Computed values

formula	symmetry	functional	volume-normalized absorption cross section of a small nanosphere in water (400–700 nm) [μm²/μm³]	volume-normalized absorption cross section of a small nanosphere in water (700–1350 nm) [μm²/μm³]
In15GaSn4	No. 123	r²SCAN	4.0	1.1
La6SiP2S3	No. 12	r²SCAN+rVV10	12	15
Gd2CI	No. 194	r²SCAN	10	9.6
MgPd3Au12	No. 123	r²SCAN	24	4.1